{"compound": "CaRh2PdB", "space_group": "P4/mmm", "method": "r2SCAN", "average interband dielectric loss factor ε″ over the 800–2500 nm band": 20}
{"compound": "monoclinic K₃Y₂US₆", "space_group": "C2/m, monoclinic", "method": "r²SCAN+rVV10", "energy above the ground-state hull [meV per atom]": 7, "cohesive energy per atom [eV/atom]": 5.05, "density ρ [g/cc]": 3.85, "formation energy with SOC [eV/atom]": -2.046}
{"compound": "tetragonal NbAuZn₂", "space_group": "P4/mmm, tetragonal", "method": "r2SCAN", "energy width ΔE of the hyperbolic window [eV]": 0.00, "average interband dielectric loss factor ε″ over the 800–2500 nm band": 32}
{"compound": "orthorhombic Sr₄MnTiO₈", "space_group": "Cmmm, orthorhombic", "method": "r²SCAN+U", "electron effective mass m_n* (density of states) [m0]": 1.9, "effective conduction band density of states (300 K) [per cm³]": 6.5e+19, "energy separation to the next conduction band of the same spin [eV]": 0.43, "effective mass (holes) [m0]": 2.0, "m_dh* [m0]": 4.1, "N_V (300 K) [per cm³]": 2.1e+20}
{"compound": "tetragonal BaCu₂Ge₂", "space_group": "I4/mmm, tetragonal", "method": "r2SCAN", "avg. Bader charge (Ba) [e]": 1.23, "avg. Bader charge (Cu) [e]": -0.12, "avg. Bader charge (Ge) [e]": -0.50}
{"compound": "monoclinic La₄Mg₃Rh₂", "space_group": "P2/m, monoclinic", "method": "r2SCAN", "remark": "metallic, and in good metals electrons carry most of the heat", "bulk modulus divided by modulus of rigidity": 2.07, "longitudinal acoustic velocity [km s⁻¹]": 3.51, "transverse speed of sound [km s⁻¹]": 1.90, "average sound velocity [km s⁻¹]": 2.12, "Θ_D [K]": 208, "glass limit of κ_lat [W/m·K]": 0.44}
{"compound": "CaNi4Cu", "space_group": "F-43m", "method": "r2SCAN", "interband part of Im ε(ω) at a photon energy of 0.5 eV": 97, "interband part of Im ε(ω) at a photon energy of 0.75 eV": 60, "interband part of Im ε(ω) at a photon energy of 1 eV": 44, "interband part of Im ε(ω) at a photon energy of 1.25 eV": 32, "interband part of Im ε(ω) at a photon energy of 1.5 eV": 26, "interband part of Im ε(ω) at a photon energy of 2 eV": 20}
{"compound": "hexagonal Y₃Mg₃PtCuGa", "space_group": "P6̄, hexagonal", "method": "r2SCAN", "heat of formation [eV/atom]": -0.60}
{"compound": "CaAmO(BO3)", "space_group": "Pnma", "method": "r2SCAN", "NN B–O separation [angstrom]": 1.38, "NN Ca–O separation [angstrom]": 2.22, "NN Am–O separation [angstrom]": 2.27}
{"compound": "BaSrPbO4", "space_group": "Cmcm", "method": "r2SCAN", "number of electrons in occupied 2p states per O atom": 5.2, "normalized first moment of the occupied O 2p projected density of states about the VBM [eV]": -1.32}
{"compound": "tetragonal CrMn₂Zn", "space_group": "P4/mmm, tetragonal", "method": "r2SCAN", "number of electrons in occupied 3d states per Cr atom": 5.1, "occupied Cr 3d band center relative to the Fermi level [eV]": -2.75, "number of electrons in occupied 3d states per Mn atom": 5.6, "occupied Mn 3d band center relative to the Fermi level [eV]": -3.32, "number of electrons in occupied 3d states per Zn atom": 9.9, "occupied Zn 3d band center relative to the Fermi level [eV]": -7.60}
{"compound": "tetragonal Mg₂IrH₅", "space_group": "I4mm, tetragonal", "method": "r2SCAN", "avg. Bader charge (Mg) [e]": 1.68, "avg. Bader charge (Ir) [e]": -1.23, "avg. Bader charge (H) [e]": -0.43}
{"compound": "trigonal La₄Ag₃Zn₂", "space_group": "P3̄m1, trigonal", "method": "r2SCAN", "avg. Bader charge (La) [e]": 1.17, "avg. Bader charge (Ag) [e]": -0.94, "avg. Bader charge (Zn) [e]": -0.93}
{"compound": "Ca3LaRh2", "space_group": "C2/m", "method": "r2SCAN", "σ_abs/V for a small spherical nanoparticle in water at λ = 400–700 nm [μm²/μm³]": 21, "σ_abs/V for a small spherical nanoparticle in water at λ = 700–1350 nm [μm²/μm³]": 6.7}
{"compound": "monoclinic Ca₂Ir₂In₃Ge", "space_group": "Cm, monoclinic", "method": "r2SCAN", "σ_abs/V for a small spherical nanoparticle in water at λ = 400–700 nm [μm²/μm³]": 20, "σ_abs/V for a small spherical nanoparticle in water at λ = 700–1350 nm [μm²/μm³]": 5.9}
{"compound": "orthorhombic SrLuCuSe₃", "space_group": "Cmcm, orthorhombic", "method": "r2SCAN", "bulk modulus divided by modulus of rigidity": 2.65, "longitudinal acoustic velocity [km s⁻¹]": 3.52, "transverse speed of sound [km s⁻¹]": 1.76, "average sound velocity [km s⁻¹]": 1.98, "Θ_D [K]": 205, "glass limit of κ_lat [W/m·K]": 0.47}
{"compound": "orthorhombic YRh₄Ge₂", "space_group": "Pnma, orthorhombic", "method": "r2SCAN", "modulus of rigidity [GPa]": 64.7, "modulus of elasticity in tension [GPa]": 174, "transverse contraction ratio": 0.34, "density ρ [g/cc]": 9.86, "bulk modulus B [GPa]": 183, "A_U": 0.34}
{"compound": "monoclinic Zr₈Co₂C", "space_group": "C2/m, monoclinic", "method": "r2SCAN", "electric field gradient V_zz at Co [×10²¹ V/m²]": 6.51, "asymmetry parameter η of the Co EFG tensor": 0.44, "magnitude of e²qQ/h at the Co site [MHz]": 66.1, "highest pure quadrupole resonance frequency of cobalt [MHz]": 13.9, "electric field gradient V_zz at C [×10²¹ V/m²]": 0.89, "asymmetry parameter η of the C EFG tensor": 0.17}
{"compound": "triclinic C₁₅H₁₄BrNO", "space_group": "P1̄, triclinic", "method": "r²SCAN+rVV10", "electric field gradient V_zz at O [×10²¹ V/m²]": 16.0, "asymmetry parameter η of the O EFG tensor": 0.75, "magnitude of e²qQ/h at the O site [MHz]": 9.89, "highest pure quadrupole resonance frequency of oxygen [MHz]": 2.72, "electric field gradient V_zz at N [×10²¹ V/m²]": -11.5, "asymmetry parameter η of the N EFG tensor": 0.07}
{"compound": "triclinic C₁₃H₁₁N₃O₂", "space_group": "P1̄, triclinic", "method": "r²SCAN+rVV10", "average Bader volume per C atom [Å3]": 9.1, "average Bader volume per H atom [Å3]": 5.7, "average Bader volume per O atom [Å3]": 15.0, "average Bader volume per N atom [Å3]": 17.8}
{"compound": "tetragonal LaRhIrSnP", "space_group": "P4/nmm, tetragonal", "method": "r2SCAN", "N_5d(E_F) of La in states/(eV·La atom)": 0.46, "N_4f(E_F) of La in states/(eV·La atom)": 0.066, "N_4d(E_F) of Rh in states/(eV·Rh atom)": 0.37, "N_5d(E_F) of Ir in states/(eV·Ir atom)": 0.29, "N_5s(E_F) of Sn in states/(eV·Sn atom)": 0.050, "N_5p(E_F) of Sn in states/(eV·Sn atom)": 0.28}
{"compound": "tetragonal YZrS", "space_group": "P4/nmm, tetragonal", "method": "HSE06", "calculated energy band gap [eV]": 0.00}
{"compound": "tetragonal Sc₄Rh", "space_group": "I4/m, tetragonal", "method": "r2SCAN", "N_3d(E_F) of Sc in states/(eV·Sc atom)": 0.76, "N_4d(E_F) of Rh in states/(eV·Rh atom)": 0.37}
{"compound": "trigonal BiSnSbO₆", "space_group": "P3̄1c, trigonal", "system": "119Sn Mössbauer parameters", "method": "r2SCAN", "Sn IS vs. CaSnO₃ or SnO₂ [mm/s]": 0.16, "Mössbauer quadrupole splitting of tin [mm/s]": -0.49, "electric field gradient V_zz at Sn [×10²¹ V/m²]": 5.94, "asymmetry parameter η of the Sn EFG tensor": 0.00}